DFT results

CuCo2NbTi in Ama2 was studied in DFT-LDA (remark: doubtful: it includes the strain energy of another functional's geometry), where its ΔE relative to the Pmc21 configuration equals -2.991 meV atom⁻¹.
Within r²SCAN, Ti2PtSiGe in Immm is found to have a ΔE relative to the Pmc21 configuration of -3.492 meV atom⁻¹.
CdMgTe2 in P1 (Cm chemical order, 58% hetero-pairs) was studied in BEEF-vdW (remark: doubtful: it includes the strain energy of another functional's geometry), where its ΔE relative to the Pmc21 configuration equals 0.116 meV atom⁻¹.
ZnMgSe2 in P1 was studied in GGA-PBEsol, where its ΔE relative to the Pmc21 configuration equals 2.437 meV atom⁻¹.